compound  symmetry  theory  distance to the convex hull [meV per atom]  cohesive energy (E_coh) [eV per atom]  theoretical density [g/cm^3]
monoclinic Mg5CuO6  C2/m  r2SCAN meta-GGA  42  5.02  4.16